TaWV2Ge2 (space group P4mm)
functional: MACE-MPA-0 (machine-learned potential)
remark: doubtful: the cell and its end members may not have kept one structure
mixing enthalpy with respect to P4/nmm TaVGe and P4/nmm WVGe: 9.245 meV atom⁻¹